{"formula": "Si(100)-2×1 saturated with coadsorbed OH and H (one pair per dimer, all OH on one side of the row)", "case": "reaction O-H* + SiCl4 → O-SiCl3* + HCl (first ligand exchange), simulation box cross-sectional area: 1.18 nm2", "xc": "HSE06-D3(BJ)//r²SCAN+rVV10", "remark": "r2SCAN+rVV10 missed its lab check on barriers", "energy barrier relative to the adsorbed reactants [eV]": 0.56, "ETS relative to the separated reactants [eV]": 0.13, "reverse activation energy relative to the adsorbed products [eV]": 0.97, "overall barrier height including desorption, max(Ej − Ei) over all states i and later states j [eV]": 0.56}
{"formula": "SiO2(101) (α-cristobalite, 4.9 F/nm²)", "case": "etch step (*O)3SiF + HCl(g) → (*O)2SiClF + *OH (HCl breaking the Si-O back bond), simulation box with 1.63 nm² in-plane area", "xc": "r²SCAN+rVV10", "remark": "this method missed its lab check on barriers", "activation barrier relative to the adsorbed reactants [eV]": 1.46, "barrier height relative to the separated reactants [eV]": 1.25, "back-reaction barrier [eV]": 0.52, "overall barrier height (largest energy of any state relative to any preceding state) [eV]": 1.46}